Simulation summary

At the r2SCAN+rVV10 level, a C atom (bonded to 3 H and N; one of 8 alike) of intact adsorbed Zr(NMe2)4 on NH₂- and H-passivated Si(100)-2×1 (one of each per dimer, NH₂ lining one side of the row and H the other) (θ = 0.85 nm⁻²) shows a length of the C–H bond of 1.10 angstrom, a length of the C–N bond of 1.45 angstrom and a perpendicular height above the outermost heavy atom of the adsorbate-free substrate of 5.2 angstrom.